Simulation summary

* the gas-phase dissociative electron attachment e⁻ + CHClBrI → CHClBr + I⁻: ωB97M-V//ωB97X-D3(BJ) (remark: not checked against measurements) thermochemical threshold at 0 K -1.10 eV
* amorphous InGaZnO4 of low density (5.24 g/cm³), O atom (bonded to 1 In and 2 Ga; 2.73 Å from the defect) at interstitial H (charge -1; as a hydroxyl; nearest metals In at 2.6 Å, Zn at 2.6 Å, Ga at 3.0 Å, Ga at 3.0 Å and Ga at 3.1 Å): HSE06 on r2SCAN geometries (remark: such values missed their lab check; a learned potential made the glass; metals trap two of the electrons, and in HSE06 such forms are almost never as stable as charge +1) ¹⁷O C_Q 4.87 MHz
* amorphous mixed oxide of indium, gallium and zinc in the atomic proportions 1:1:2, O atom (bonded to 1 In, 1 Ga and 2 Zn; 3.22 Å from the defect) at an O vacancy holding two H (charge +2; as one H on metal and a hydroxyl; the missing O was bonded to 2 In and 2 Zn; nearest metals Zn at 1.8 Å, In at 2.1 Å, In at 2.4 Å, Zn at 3.0 Å and Ga at 3.4 Å): HSE06 on r2SCAN geometries (remark: such values missed their lab check; a learned potential made the glass) ¹⁷O C_Q 3.13 MHz
* baddeleyite (zirconia), Se(O), on the 4e site with 3 Zr + 1 O neighbours at a mean 2.21 Å: r2SCAN with HSE06 band edges (remark: a further charge may be stable; a charge may not be stable) lowest thermodynamically stable charge state -2 e
* gas-phase reaction Al(NH2)(NMe2)2 → Al(NMe2)2 + NH2: a collision-limit estimate on ωB97M-V//PBE0-D3(BJ) (remark: not checked against measurements) log10 k_∞ (s⁻¹), upper bound, 200 °C -32.2, log10 k_∞ (s⁻¹), upper bound, 300 °C -23.4, log10 k_∞ (s⁻¹), upper bound, 400 °C -17.3
* gas-phase dissociative electron attachment e⁻ + TiCp2 → TiCp + Cp⁻: PBE0-D3(BJ)//ωB97X-D3(BJ) (remark: not checked against measurements; a ground state's spin is unsure) thermochemical threshold at 0 K 3.00 eV
* single Mo adatom on the Ru(0001) surface alloy with 25 at.% Sb in the outermost layer: r2SCAN+rVV10 (remark: this method missed its lab check on metal adatoms; the program warned about an electronic state; the slab's magnetism may be an artefact; the added element's arrangement is assumed) adatom adsorption energy, E_ads = E(slab+atom) − E(slab) − E(atom) -4.075 eV
* (101) surface of α-cristobalite SiO2 with a single-silanol density of 4.9 nm⁻², surface O atom (bonded to Si, and to Ga of the adsorbate; 0.3 Å below the adsorbate-free surface's top heavy atom) beside the adsorbed product of the step O-H* + GaMe3 → O-GaMe2* + CH4, coverage 0.61 per nm²: PBEsol ΔSCF on r2SCAN+rVV10 geometries (remark: its lab check passed, but had no case like this; the product may have lower forms) O 1s binding energy (referenced to the vacuum level of the adsorbate-free surface, calibrated to one measured line) 536.45 eV, O 1s CLS relative to the substrate component -1.49 eV
* bare (110) face of NiAl, surface Ni atom (bonded to 6 Al and 4 Ni, and to Hf of the adsorbate; 0.2 Å below the adsorbate-free surface's top heavy atom) beside intact adsorbed HfCl4, coverage 1.08 per nm²: PBEsol ΔSCF on r2SCAN+rVV10 geometries (remark: its lab check passed, but had no case like this) BE(Ni 2p3/2) relative to the Fermi edge with single-line experimental calibration 853.44 eV, Ni 2p3/2 CLS relative to the substrate component 0.57 eV
* pristine Cu(111), C atom (in CH3O; bonded to 3 H and O) of reacted Ge(OMe)4 (split into C3H9GeO3 (on Cu) and CH3O (on Cu)), coverage 1.14 per nm²: r2SCAN+rVV10 (remark: other products may be lower) C-H bond distance 1.09 Å, C-O bond distance 1.42 Å, height above the topmost non-hydrogen atom of the adsorbate-free surface 2.7 Å
* NH3* dissociation into NH2* + H* on the Ir(111) surface at an acac coverage of 1.9 nm⁻², 1.61 nm² cell, acac: acetylacetonate: harmonic transition-state theory on optB88-vdW//rev-vdW-DF2 (remark: the same calculation in rev-vdW-DF2 missed its lab check on clean surfaces' barriers) log10 k_fwd (s⁻¹) at 200 °C 1.1, log10 k_fwd (s⁻¹) at 300 °C 3.2, log10 k_fwd (s⁻¹) at 400 °C 4.8, log10 of the reverse reaction rate per site in s⁻¹ at unit coverages and 300 °C 7.4
* gaseous GeMe2F2, name: difluorodimethylgermane: ωB97M-V//ωB97X-D3(BJ) C 2p AO contribution to the ionized MO (vertical ionization) 61 %, F 2p AO contribution to the ionized MO (vertical ionization) 17 %, Ge 4p AO contribution to the ionized MO (vertical ionization) 10 %, H 1s AO contribution to the ionized MO (vertical ionization) 6 %, hole-orbital RMS radius (vertical ionisation) 1.9 Å
* gas-phase dissociative ionization e⁻ + nHexNH2 → CH3CH2CH2CH2CH2CHNH2 + H⁺ + 2 e⁻, parent molecule: hexylamine: B2GP-PLYP-D3(BJ)//ωB97X-D3(BJ) (remark: this method's mean absolute error is over its lab check's limit) thermochemical threshold at 0 K 17.37 eV
* AlN(0001) with θ(NH2) = 0.75 and θ(NH3) = 0.25 per top-layer Al atom, dichlorobis(cyclopentadienyl)hafnium adsorbed, 1.00 nm² cell, gas at 10 Pa: transition-state theory on rev-vdW-DF2//r2SCAN+rVV10 (remark: not checked against measurements; the polar slab has an unscreened field) log10(equilibrium coverage) of the molecularly adsorbed species at 250 °C, as a fraction of sites and with reactions neglected -8.3
* wurtzite-structure GaN containing 4.17 at.% magnesium and 4.17 at.% hafnium relative to total cations, stress-free, one quasi-random Ga44Mg2Hf2N48 cell, lowest unconstrained path found for polarization reversal in 48 formula units: PBEsol (remark: not checked against measurements) polarization switching barrier 107.2 meV per formula unit
* gas-phase dissociative ionization e⁻ + SnMe2F2 → SnMeF2⁺ + CH3 + 2 e⁻: B2GP-PLYP-D3(BJ)//ωB97X-D3(BJ) (remark: not checked against measurements) thermochemical threshold at 0 K 11.24 eV
* (100)-oriented β-ZrF4 surface, reaction Zr* + 4 F* + Zn(C2H5)2(g) → Zr vacancy + ZrF3(C2H5)(g) + ZnF(C2H5)(g) at a top Zr atom (originally bonded to 6 F), 1.54 nm² cell: ωB97M-V//r2SCAN+rVV10 (remark: r2SCAN+rVV10 missed its lab check on which materials etch) overall reaction energy per atom removed 4.64 eV
* β-Si3N4(0001) with 6.0 NH2/nm² and 6.0 NH/nm², band of the symmetric N-H stretch of hydrogen-bonded NH2 bonded to Si (one mode per cell) at the reacting site after the step N-H* + MoCl5 → N-MoCl4* + HCl, 1.5 nm² cell: r2SCAN+rVV10 (remark: such values missed their lab check in r2SCAN+rVV10; the product may have lower forms; rough for a hydrogen-bonded group) Morse-corrected vibrational frequency 3307 cm-1
* amorphous In-Ga-Zn oxide (In:Ga:Zn = 2:1:2), Ga atom (neighbours O at 1.80, 1.83 and 1.84 Å; nearest metal Zn at 3.08 Å; 1.89 Å from the defect) at an O vacancy (charge +1; the missing O was bonded to 2 Ga and 1 Zn; nearest metals Ga at 1.6 Å, Ga at 1.9 Å, Zn at 2.1 Å, Zn at 3.0 Å and In at 3.2 Å): HSE06 on r2SCAN geometries (remark: a learned potential made the glass; this form is never the stable one in HSE06) l = 0 component of the spin population in the atom's PAW augmentation sphere 0.017 electrons, p component of the local spin magnetization in the PAW sphere 0.040 electrons, d spin density integrated over the atom's PAW sphere 0.013 electrons
* freestanding (111)-oriented monoclinic Hf0.5Zr0.5O2 (P21/c) thin film with a thickness of 2 cation layers, Hf and Zr in alternate planes, with 4 × (O replaced by 2 F) on each face per 49 Å² cell: r2SCAN+rVV10 (remark: not checked against measurements; it may have no barrier to the lower form; only metastable; the k-mesh can miss a band edge) ionisation energy I measured to the upper of the slab's two vacuum levels 10.27 eV, surface ionization potential on the side where the vacuum level lies lower 10.23 eV, electron affinity χ on the side with the higher vacuum level 5.23 eV, electron affinity of the surface with the lower vacuum level 5.20 eV, calculated VBM–CBM gap (counting any surface states) 5.03 eV
* non-crystalline Al2O3 with 7.2 surface OH groups per square nanometer, reaction O-H* + MoOF4 → O-MoOF3* + HF, 1.11 nm² cell: rev-vdW-DF2//r2SCAN+rVV10 (remark: not checked against measurements; one patch of a glass that a learned potential made; other bonds change too; the slab has a lower form) final-state energy with products adsorbed, relative to reactants at infinite separation -1.30 eV, reaction energy between isolated reactants and isolated products -0.93 eV, desorption energy of the gaseous by-product 0.37 eV
* cubic gold in Fm-3m, in shear on (111) along [-1-12], other stresses relaxed: r2SCAN (remark: past the first instability in r2SCAN) strain normal to the shear plane at 10.5% shear strain 2.4 %, strain normal to the shear plane at 12.2% shear strain 3.2 %, strain normal to the shear plane at 14% shear strain 4.0 %, strain normal to the shear plane at 15.7% shear strain 4.7 %, strain normal to the shear plane at 17.5% shear strain 5.5 %, strain normal to the shear plane at 21% shear strain 7.0 %
* clean Si(111)-2×2 with adatoms, band of the antisymmetric deformation of BH3 bonded to Si (2 modes per cell) at the reacting site after the step B2H6(g) → BH3* + BH3(g) (at an adatom and the nearest rest atom (bare Si and bare Si)), 1.5 nm² cell: PBEsol (remark: not checked against measurements; the product may have lower forms) IR intensity per cell from the dynamic dipole normal to the surface 0.0 km/mol
* reaction Mo((CH3)3CN)2(CH3NCH2)(N(CH3)2)* → Mo((CH3)3CN)2(N(CH3)2)* + CH3NCH2* on Mo/N-terminated β-Mo2N(001): RPBE//rev-vdW-DF2 (remark: the program warned about an electronic state; no saddle, and the path may rise further) barrier along the proposed path, relative to the adsorbed reactant 0.01 eV